Calculated properties

the gas-phase abstraction Ru(cymene)(tmm) + H → Ru(cyclo[C(CH(CH2)(CH3))CHCHC(CH3)CHCH])(tmm) + H2 (cymene: p-cymene, tmm: trimethylenemethane) was studied in transition-state theory with Eckart tunneling on PW6B95-D3(BJ)//ωB97X-D3(BJ) (remark: not checked against measurements), where its log10 of the rate constant in cm³ molecule⁻¹ s⁻¹ (100 °C, high-pressure limit) equals -15.0, its log10 of the rate constant in cm³ molecule⁻¹ s⁻¹ (200 °C, high-pressure limit) equals -14.2, its log10 of the rate constant in cm³ molecule⁻¹ s⁻¹ (300 °C, high-pressure limit) equals -13.6 and its log10 of the rate constant in cm³ molecule⁻¹ s⁻¹ (400 °C, high-pressure limit) equals -13.1.
Within transition-state theory with Eckart tunneling on r²SCAN-D4//ωB97X-D3(BJ), the gas-phase silylation Cu(Me-amd) + SiH4 → Cu(SiH3) + HMe-amd (HMe-amd: N,N'-dimethylacetamidine, Me-amd: N,N'-dimethylacetamidinate) (remark: not checked against measurements; overstated, as the saddle lies below the reactants; the pair may be trapped as a complex) is found to have a log10 of the rate constant in cm³ molecule⁻¹ s⁻¹ (100 °C, high-pressure limit) of -9.4, a log10 of the rate constant in cm³ molecule⁻¹ s⁻¹ (200 °C, high-pressure limit) of -9.4, a log10 of the rate constant in cm³ molecule⁻¹ s⁻¹ (300 °C, high-pressure limit) of -9.5 and a log10 of the rate constant in cm³ molecule⁻¹ s⁻¹ (400 °C, high-pressure limit) of -9.9.
Within transition-state theory with Eckart tunneling on CCSD(T)//ωB97X-D3(BJ), the gas-phase reaction MoOCl4 + cyclo[OSiH2OSiH2] → MoO(OSiH2OSiH2Cl)Cl3 (second reactant: a molecular model of a siloxane ring of two Si; surface modeled: silica) (remark: not checked against measurements; overstated, as the saddle lies below the reactants; its basis overbinds saddles with such heavy atoms, so the barrier is probably too low) is found to have a log10 of the rate constant in cm³ molecule⁻¹ s⁻¹ (100 °C, high-pressure limit) of -11.5, a log10 of the rate constant in cm³ molecule⁻¹ s⁻¹ (200 °C, high-pressure limit) of -12.2, a log10 of the rate constant in cm³ molecule⁻¹ s⁻¹ (300 °C, high-pressure limit) of -12.5 and a log10 of the rate constant in cm³ molecule⁻¹ s⁻¹ (400 °C, high-pressure limit) of -12.8.
the abstraction reaction MoBr4 + CH3 → MoBr3 + CH3Br in the gas phase was studied in transition-state theory with Eckart tunneling on ωB97M-V//ωB97X-D3(BJ) (remark: not checked against measurements), where its log10 of the rate constant in cm³ molecule⁻¹ s⁻¹ (100 °C, high-pressure limit) equals -15.6, its log10 of the rate constant in cm³ molecule⁻¹ s⁻¹ (200 °C, high-pressure limit) equals -14.8, its log10 of the rate constant in cm³ molecule⁻¹ s⁻¹ (300 °C, high-pressure limit) equals -14.3 and its log10 of the rate constant in cm³ molecule⁻¹ s⁻¹ (400 °C, high-pressure limit) equals -13.9.
Within transition-state theory with Eckart tunneling on PW6B95-D3(BJ)//ωB97X-D3(BJ), the gas-phase protolysis NbBr5 + HCl → NbBr4Cl + HBr (remark: the same calculation in ωB97M-V missed its lab check on rates) is found to have a log10 of the rate constant in cm³ molecule⁻¹ s⁻¹ (100 °C, high-pressure limit) of -16.0, a log10 of the rate constant in cm³ molecule⁻¹ s⁻¹ (200 °C, high-pressure limit) of -15.4, a log10 of the rate constant in cm³ molecule⁻¹ s⁻¹ (300 °C, high-pressure limit) of -15.0 and a log10 of the rate constant in cm³ molecule⁻¹ s⁻¹ (400 °C, high-pressure limit) of -14.6.
the gas-phase ligand exchange TiBr4 + SiH2Cl2 → TiHBr3 + SiHBrCl2 was studied in transition-state theory with Eckart tunneling on CCSD(T)//ωB97X-D3(BJ) (remark: not checked against measurements; part of the path wasn't followed, so the barrier may be higher; its basis overbinds saddles with such heavy atoms, so the barrier is probably too low), where its log10 of the rate constant in cm³ molecule⁻¹ s⁻¹ (100 °C, high-pressure limit) equals -30.5, its log10 of the rate constant in cm³ molecule⁻¹ s⁻¹ (200 °C, high-pressure limit) equals -27.2, its log10 of the rate constant in cm³ molecule⁻¹ s⁻¹ (300 °C, high-pressure limit) equals -25.0 and its log10 of the rate constant in cm³ molecule⁻¹ s⁻¹ (400 °C, high-pressure limit) equals -23.4.
Within transition-state theory with Eckart tunneling on ωB97M-V//ωB97X-D3(BJ), the vapor-phase conversion of Co(CO)3 and N2O to CoO(CO)3 and N2 via oxygen transfer (remark: this method missed its lab check on rates; spin-contaminated; needs a change of spin, so may be far slower) is found to have a log10 of the rate constant in cm³ molecule⁻¹ s⁻¹ (100 °C, doublet path, high-pressure limit) of -22.6, a log10 of the rate constant in cm³ molecule⁻¹ s⁻¹ (200 °C, doublet path, high-pressure limit) of -20.5, a log10 of the rate constant in cm³ molecule⁻¹ s⁻¹ (300 °C, doublet path, high-pressure limit) of -19.0 and a log10 of the rate constant in cm³ molecule⁻¹ s⁻¹ (400 °C, doublet path, high-pressure limit) of -18.0.
Within transition-state theory with Eckart tunneling on PW6B95-D3(BJ)//ωB97X-D3(BJ), the abstraction reaction Al(C2H5)3 + OH → Al(CH3CH)(C2H5)2 + H2O in the gas phase (remark: in ωB97M-V at 300 °C it's limited by collisions, so only an upper bound; overstated, as the saddle lies below the reactants; the pair may be trapped as a complex) is found to have a log10 of the rate constant in cm³ molecule⁻¹ s⁻¹ (100 °C, high-pressure limit) of -9.2, a log10 of the rate constant in cm³ molecule⁻¹ s⁻¹ (200 °C, high-pressure limit) of -9.2, a log10 of the rate constant in cm³ molecule⁻¹ s⁻¹ (300 °C, high-pressure limit) of -9.1 and a log10 of the rate constant in cm³ molecule⁻¹ s⁻¹ (400 °C, high-pressure limit) of -9.1.
the gas-phase reaction Ru(C2H5)Cp(CO) + SiH3NHSiH3 → RuH(N(SiH3)2)(C2H5)Cp(CO) (second reactant: a molecular model of an imide bridge; surface modeled: silicon nitride) was studied in transition-state theory with Eckart tunneling on ωB97M-V//ωB97X-D3(BJ) (remark: not checked against measurements), where its log10 of the rate constant in cm³ molecule⁻¹ s⁻¹ (100 °C, high-pressure limit) equals -26.2, its log10 of the rate constant in cm³ molecule⁻¹ s⁻¹ (200 °C, high-pressure limit) equals -24.1, its log10 of the rate constant in cm³ molecule⁻¹ s⁻¹ (300 °C, high-pressure limit) equals -22.7 and its log10 of the rate constant in cm³ molecule⁻¹ s⁻¹ (400 °C, high-pressure limit) equals -21.6.
Within transition-state theory with Eckart tunneling on PW6B95-D3(BJ)//ωB97X-D3(BJ), the gas-phase ligand exchange Rh(CH2CHCH2)3 + AlCl3 → Rh(CH2CHCH2)2Cl + Al(CH2CHCH2)Cl2 (remark: not checked against measurements; in ωB97M-V at 300 °C it's limited by the products' separation, so only an upper bound; overstated, as the saddle lies below the reactants) is found to have a log10 of the rate constant in cm³ molecule⁻¹ s⁻¹ (100 °C, high-pressure limit) of -19.5, a log10 of the rate constant in cm³ molecule⁻¹ s⁻¹ (200 °C, high-pressure limit) of -17.0, a log10 of the rate constant in cm³ molecule⁻¹ s⁻¹ (300 °C, high-pressure limit) of -15.3 and a log10 of the rate constant in cm³ molecule⁻¹ s⁻¹ (400 °C, high-pressure limit) of -14.1.
the gas-phase addition MoO2Br2 + CH3OH → MoO(CH3O)(OH)Br2 was studied in transition-state theory with Eckart tunneling on CCSD(T)//ωB97X-D3(BJ) (remark: not checked against measurements; may be far slower at low pressure; its basis overbinds saddles with such heavy atoms, so the barrier is probably too low), where its log10 of the rate constant in cm³ molecule⁻¹ s⁻¹ (100 °C, high-pressure limit) equals -24.6, its log10 of the rate constant in cm³ molecule⁻¹ s⁻¹ (200 °C, high-pressure limit) equals -22.6, its log10 of the rate constant in cm³ molecule⁻¹ s⁻¹ (300 °C, high-pressure limit) equals -21.2 and its log10 of the rate constant in cm³ molecule⁻¹ s⁻¹ (400 °C, high-pressure limit) equals -20.2.
the gas-phase ligand exchange Pt(acac)2 + SiH2Cl2 → Pt(acac)Cl + SiH2ClOC(CH3)(CHC(CH3)(O)) (acac: acetylacetonate) was studied in transition-state theory with Eckart tunneling on PBE0-D3(BJ)//ωB97X-D3(BJ) (remark: not checked against measurements), where its log10 of the rate constant in cm³ molecule⁻¹ s⁻¹ (100 °C, high-pressure limit) equals -30.7, its log10 of the rate constant in cm³ molecule⁻¹ s⁻¹ (200 °C, high-pressure limit) equals -27.4, its log10 of the rate constant in cm³ molecule⁻¹ s⁻¹ (300 °C, high-pressure limit) equals -25.2 and its log10 of the rate constant in cm³ molecule⁻¹ s⁻¹ (400 °C, high-pressure limit) equals -23.6.
the gas-phase abstraction Ir(MeCp)(chd) + OH → Ir(cyclo[C(CH2)CHCHCHCH])(chd) + H2O (chd: 1,3-cyclohexadiene) was studied in transition-state theory with Eckart tunneling on r²SCAN-D4//ωB97X-D3(BJ) (remark: not checked against measurements), where its log10 of the rate constant in cm³ molecule⁻¹ s⁻¹ (100 °C, high-pressure limit) equals -9.3, its log10 of the rate constant in cm³ molecule⁻¹ s⁻¹ (200 °C, high-pressure limit) equals -9.4, its log10 of the rate constant in cm³ molecule⁻¹ s⁻¹ (300 °C, high-pressure limit) equals -9.8 and its log10 of the rate constant in cm³ molecule⁻¹ s⁻¹ (400 °C, high-pressure limit) equals -10.1.
the gas-phase reaction MoOF4 + C6H5OH → Mo(OC6H5)(OH)F4 (second reactant: a molecular model of a phenolic hydroxyl; surface modeled: an oxidised carbon mask, or a resist) was studied in transition-state theory with Eckart tunneling on PW6B95-D3(BJ)//ωB97X-D3(BJ) (ωB97X-V for some structures) (remark: not checked against measurements), where its log10 of the rate constant in cm³ molecule⁻¹ s⁻¹ (100 °C, high-pressure limit) equals -27.4, its log10 of the rate constant in cm³ molecule⁻¹ s⁻¹ (200 °C, high-pressure limit) equals -24.9, its log10 of the rate constant in cm³ molecule⁻¹ s⁻¹ (300 °C, high-pressure limit) equals -23.2 and its log10 of the rate constant in cm³ molecule⁻¹ s⁻¹ (400 °C, high-pressure limit) equals -22.0.
Within transition-state theory with Eckart tunneling on ωB97M-V//ωB97X-D3(BJ), the homogeneous gas reaction in which SiH2I2 and AlCl3 swap ligands to yield SiHClI2 and AlHCl2 (remark: not checked against measurements) is found to have a log10 of the rate constant in cm³ molecule⁻¹ s⁻¹ (100 °C, high-pressure limit) of -24.7, a log10 of the rate constant in cm³ molecule⁻¹ s⁻¹ (200 °C, high-pressure limit) of -22.8, a log10 of the rate constant in cm³ molecule⁻¹ s⁻¹ (300 °C, high-pressure limit) of -21.5 and a log10 of the rate constant in cm³ molecule⁻¹ s⁻¹ (400 °C, high-pressure limit) of -20.6.
the gas-phase addition of CH3OH to MoO2Cl2 to form MoO(CH3O)(OH)Cl2 was studied in transition-state theory with Eckart tunneling on ωB97M-V//ωB97X-D3(BJ) (remark: not checked against measurements; may be far slower at low pressure), where its log10 of the rate constant in cm³ molecule⁻¹ s⁻¹ (100 °C, high-pressure limit) equals -23.8, its log10 of the rate constant in cm³ molecule⁻¹ s⁻¹ (200 °C, high-pressure limit) equals -21.9, its log10 of the rate constant in cm³ molecule⁻¹ s⁻¹ (300 °C, high-pressure limit) equals -20.7 and its log10 of the rate constant in cm³ molecule⁻¹ s⁻¹ (400 °C, high-pressure limit) equals -19.7.
the protolytic elimination of CH3CHCH2 from Rh(CH2CHCH2)(CO)2 + HCOOH to form Rh(HCOO)(CO)2 in the gas phase was studied in transition-state theory with Eckart tunneling on PBE0-D3(BJ)//ωB97X-D3(BJ) (remark: the same calculation in ωB97M-V missed its lab check on rates; part of the path wasn't followed, so the barrier may be higher), where its log10 of the rate constant in cm³ molecule⁻¹ s⁻¹ (100 °C, high-pressure limit) equals -22.4, its log10 of the rate constant in cm³ molecule⁻¹ s⁻¹ (200 °C, high-pressure limit) equals -21.0, its log10 of the rate constant in cm³ molecule⁻¹ s⁻¹ (300 °C, high-pressure limit) equals -19.9 and its log10 of the rate constant in cm³ molecule⁻¹ s⁻¹ (400 °C, high-pressure limit) equals -19.1.
Within transition-state theory with Eckart tunneling on PW6B95-D3(BJ)//ωB97X-D3(BJ), the gas-phase silylation Al(CH3CH(CH3)O)(CH3)2 + Si2H6 → Al(CH3CH(CH3)O)(SiH3)(CH3) + SiH3CH3 (remark: not checked against measurements) is found to have a log10 of the rate constant in cm³ molecule⁻¹ s⁻¹ (100 °C, high-pressure limit) of -34.7, a log10 of the rate constant in cm³ molecule⁻¹ s⁻¹ (200 °C, high-pressure limit) of -30.8, a log10 of the rate constant in cm³ molecule⁻¹ s⁻¹ (300 °C, high-pressure limit) of -28.2 and a log10 of the rate constant in cm³ molecule⁻¹ s⁻¹ (400 °C, high-pressure limit) of -26.4.
Within transition-state theory with Eckart tunneling on ωB97M-V//ωB97X-D3(BJ), the abstraction reaction AlH(CH3)2 + H → Al(CH3)2 + H2 in the gas phase (remark: in ωB97M-V at 300 °C it's limited by collisions, so only an upper bound; overstated, as the saddle lies below the reactants) is found to have a log10 of the rate constant in cm³ molecule⁻¹ s⁻¹ (100 °C, high-pressure limit) of -8.7, a log10 of the rate constant in cm³ molecule⁻¹ s⁻¹ (200 °C, high-pressure limit) of -8.7, a log10 of the rate constant in cm³ molecule⁻¹ s⁻¹ (300 °C, high-pressure limit) of -8.8 and a log10 of the rate constant in cm³ molecule⁻¹ s⁻¹ (400 °C, high-pressure limit) of -9.1.
Within transition-state theory with Eckart tunneling on PBE0-D3(BJ)//ωB97X-D3(BJ), the gas-phase reaction WOCl4 + SiH3N(CH3)2 → WO(N(CH3)2)Cl3 + SiH3Cl (remark: not checked against measurements) is found to have a log10 of the rate constant in cm³ molecule⁻¹ s⁻¹ (100 °C, high-pressure limit) of -19.4, a log10 of the rate constant in cm³ molecule⁻¹ s⁻¹ (200 °C, high-pressure limit) of -18.8, a log10 of the rate constant in cm³ molecule⁻¹ s⁻¹ (300 °C, high-pressure limit) of -18.3 and a log10 of the rate constant in cm³ molecule⁻¹ s⁻¹ (400 °C, high-pressure limit) of -18.0.
Within transition-state theory with Eckart tunneling on r²SCAN-D4//ωB97X-D3(BJ), the protolytic elimination of HF from NbF5 + HCl to form NbClF4 in the gas phase (remark: the same calculation in ωB97M-V missed its lab check on rates) is found to have a log10 of the rate constant in cm³ molecule⁻¹ s⁻¹ (100 °C, high-pressure limit) of -15.6, a log10 of the rate constant in cm³ molecule⁻¹ s⁻¹ (200 °C, high-pressure limit) of -15.0, a log10 of the rate constant in cm³ molecule⁻¹ s⁻¹ (300 °C, high-pressure limit) of -14.6 and a log10 of the rate constant in cm³ molecule⁻¹ s⁻¹ (400 °C, high-pressure limit) of -14.3.
Within transition-state theory with Eckart tunneling on ωB97M-V//ωB97X-D3(BJ), the silyl-transfer reaction SiH2Cl2 + SiH4 → SiH3SiH2Cl + HCl in the gas phase (remark: not checked against measurements) is found to have a log10 of the rate constant in cm³ molecule⁻¹ s⁻¹ (100 °C, high-pressure limit) of -46.3, a log10 of the rate constant in cm³ molecule⁻¹ s⁻¹ (200 °C, high-pressure limit) of -39.2, a log10 of the rate constant in cm³ molecule⁻¹ s⁻¹ (300 °C, high-pressure limit) of -34.4 and a log10 of the rate constant in cm³ molecule⁻¹ s⁻¹ (400 °C, high-pressure limit) of -31.1.
the gas-phase reaction Hf(N(CH3)2)3Cp + Si(OH)(NH2)3 → Hf(OSi(NH2)3)(N(CH3)2)3 + CpH (second reactant: a molecular model of a silanol on nitride; surface modeled: silicon nitride) was studied in transition-state theory with Eckart tunneling on ωB97M-V//ωB97X-D3(BJ) (remark: not checked against measurements; another of the model's groups binds in the highest saddle, which may lie too low), where its log10 of the rate constant in cm³ molecule⁻¹ s⁻¹ (100 °C, high-pressure limit) equals -20.1, its log10 of the rate constant in cm³ molecule⁻¹ s⁻¹ (200 °C, high-pressure limit) equals -19.6, its log10 of the rate constant in cm³ molecule⁻¹ s⁻¹ (300 °C, high-pressure limit) equals -19.2 and its log10 of the rate constant in cm³ molecule⁻¹ s⁻¹ (400 °C, high-pressure limit) equals -18.9.
Within transition-state theory with Eckart tunneling on PW6B95-D3(BJ)//ωB97X-D3(BJ), the gas-phase reaction Hf(CH3)2Cp2 + cyclo[NHSiH2NHSiH2] → Hf(cyclo[NSiH2NHSiH2])(CH3)2Cp + CpH (second reactant: a molecular model of a silazane ring of two Si; surface modeled: silicon nitride) (remark: not checked against measurements; a structure keeps a stray imaginary mode) is found to have a log10 of the rate constant in cm³ molecule⁻¹ s⁻¹ (100 °C, high-pressure limit) of -32.6, a log10 of the rate constant in cm³ molecule⁻¹ s⁻¹ (200 °C, high-pressure limit) of -29.1, a log10 of the rate constant in cm³ molecule⁻¹ s⁻¹ (300 °C, high-pressure limit) of -26.7 and a log10 of the rate constant in cm³ molecule⁻¹ s⁻¹ (400 °C, high-pressure limit) of -25.0.